Computed values

* L11 PdPt [R-3m]: PET-MAD-S 1.6 (machine-learned potential) atomic volume 15.1 Å3/atom
* HfMoSi2C4 [P3m1, #156]: LDA+SOC (remark: doubtful: it includes the strain energy of another functional's geometry) formation energy per atom 0.10 eV atom⁻¹
* Na3LiSr2O4 [Cm], +1% biaxial strain in the (100) plane: PBEsol strain-induced change in total energy 1.144 meV atom⁻¹, mean in-plane stress (negative in compression) 1.250 GPa
* NiSnP [F-43m, #216]: HSEsol computed E_gap 0.00 eV
* InGaAlP3 [P63mc, #186]: HSE12 computed direct gap E_g,dir 2.165 eV
* ZrSn2S5Se [P3m1, #156]: HSE06+D3(BJ) atomic volume 22.1 Å3/atom
* SrSbS2Cl [C2/m, #12]: SCAN+rVV10 (remark: doubtful: it includes the strain energy of another functional's geometry) formation energy per atom -1.46 eV atom⁻¹
* Mg2SiO4 [Fd-3m]: M06-SX computed E_gap 7.69 eV; vs experimental value: Mg2SiO4 (forsterite, olivine, Pnma): band gap 8.8 eV (approximate)